Cd₂LaNi in Cmcm, orthorhombic, -0.75% uniaxial strain parallel to [010]; DFT (PBEsol); DOS near EF (about ±0.2 eV) 0.488 states/eV per atom; strain-induced change in total energy 0.461 meV per atom; uniaxial stress σ (positive in tension) -0.788 GPa
TiAl3N4 in Pm-3m; LDA (VWN); DOS near EF (about ±0.2 eV) 0.171 states/eV per atom